First-principles data

When tetragonal barium bismuth oxide (Ba<sub>5</sub>Bi<sub>3</sub>O) (I4/mcm) is calculated with r2SCAN+rVV10, the density is 6.40 g cm⁻³, the energy relative to competing phases is 4 meV/atom and the atomization energy per atom is 3.99 eV per atom.
When tetragonal zirconium iron germanide (Zr<sub>4</sub>Fe<sub>4</sub>Ge<sub>7</sub>) (I4/mmm) is calculated with r²SCAN, the density is 7.73 g cm⁻³, the energy relative to competing phases is 0 meV/atom, the atomization energy per atom is 5.08 eV per atom and the total density of states (TDOS) at E<sub>F</sub> is 0.45 per eV per atom.
When tetragonal FeCo<sub>5</sub>Ga<sub>2</sub> intermetallic (I4/mmm) is calculated with r²SCAN, the density is 8.78 g cm⁻³, the energy relative to competing phases is 39 meV/atom, the atomization energy per atom is 4.36 eV per atom and the total density of states (TDOS) at E<sub>F</sub> is 0.36 per eV per atom.
We ran r2SCAN+U on monoclinic titanium vanadium oxide (TiV<sub>3</sub>O<sub>9</sub>) (P2<sub>1</sub>) and found that its density is 3.61 g cm⁻³ and its energy relative to competing phases is 37 meV/atom.
When triclinic AsTeSe<sub>2</sub> (P1) is calculated with optB86b-vdW, the density is 5.06 g cm⁻³ and the energy relative to competing phases is 101 meV/atom.
When Mn2O(BO3) (P21/c) is calculated with r2SCAN+U, the density is 4.25 g cm⁻³ and the energy relative to competing phases is -9 meV/atom.
We ran vdW-DF3-opt2 on 1T-Nb2CS2 (P-3m1) and found that its density is 5.49 g cm⁻³, its energy relative to competing phases is 11 meV/atom and its total density of states (TDOS) at E<sub>F</sub> is 0.27 per eV per atom.
When FeSi-type osmium monosilicide is calculated with r²SCAN, the density is 13.46 g cm⁻³, the energy relative to competing phases is -2 meV/atom and the atomization energy per atom is 6.73 eV per atom. Measurements on OsSi (P213) find a density of 13.704 g/cm³ (X-ray).
When hexagonal lead scandium nitride (PbSc<sub>3</sub>N<sub>2</sub>) (P6<sub>3</sub>/mmc) is calculated with GGA-PBEsol, the density is 6.83 g cm⁻³, the energy relative to competing phases is -17 meV/atom and the total density of states (TDOS) at E<sub>F</sub> is 0.23 per eV per atom.
We ran GGA-PBEsol on cubic zirconium titanium hydride (ZrTi<sub>2</sub>H<sub>4</sub>) (Fd-3m) and found that its density is 4.84 g cm⁻³, its energy relative to competing phases is -22 meV/atom and its total density of states (TDOS) at E<sub>F</sub> is 0.09 per eV per atom.
We ran r²SCAN on low-temperature monoclinic barium bismuthate (P2<sub>1</sub>/c) and found that its density is 7.90 g cm⁻³ and its atomization energy per atom is 4.56 eV per atom. Measurements on BaBiO3 (orthorhombic) find a density of 7.88 g/cm³.
When tetragonal V<sub>5</sub>Cr<sub>4</sub>Ru intermetallic (P4/mmm) (nonmagnetic calculation) is calculated with r²SCAN, the density is 7.56 g cm⁻³, the atomization energy per atom is 4.44 eV per atom and the total density of states (TDOS) at E<sub>F</sub> is 0.636 per eV per atom.